Q: What does DFT-PBE give for ZrVMnOs (space group F-43m)?
A: The volume is 15 Å³ per atom.